Simulation summary

Task: estimate the HSE06-D3(BJ)//r2SCAN+rVV10 result for the reaction O-H* + Y(MeCp)3 → O-Y(MeCp)2* + MeCpH (Y(MeCp)3 = tris(methylcyclopentadienyl)yttrium) at a full inhibitor layer of (dimethylamino)trimethylsilane (bound by SiMe3(NMe2) + H* → SiC3H9* + C2H7N; 2.5 per nm²) on a-HfO2 slab with 6.7 surface OH per nm² (1.19 nm² supercell) (remark: not checked against measurements; a surface atom is drawn up, over an unknown barrier; one patch of a glass that a learned potential made).
Answer: energy change of reaction from isolated reactants to adsorbed products 0.97 eV and reaction energy from the separated reactants to the separated products 1.64 eV

Q: What does optB88-vdW//r2SCAN+rVV10 give for the reaction Ru(EtCp)* + H2 → RuH* + EtCpH on amorphous SiO2 (4.1 OH per nm²) after chemisorption of (ethylcyclopentadienyl)(pyrrolyl)ruthenium as O-Ru(EtCp)* at O-H* sites with release of pyrrole (1.45 nm² supercell) (remark: not checked against measurements; one patch of a glass that a learned potential made; the precursor's own reaction is doubtful; the reference surface relaxed to a lower form; the slab has a lower form)?
A: The reaction energy from the separated reactants to the separated products is 4.20 eV and the overall reaction energy, separated reactants to separated products (annealed surface) is 3.12 eV.

Q: What does rev-vdW-DF2//r2SCAN+rVV10 give for the reaction LaCp3 → C15H14La* + H* (by C-H scission, with the H going to the surface's N; LaCp3 = tris(cyclopentadienyl)lanthanum) on clean (100)-oriented TiN surface (1.16 nm² supercell) (remark: not checked against measurements)?
A: The energy change of reaction from isolated reactants to adsorbed products is -0.24 eV.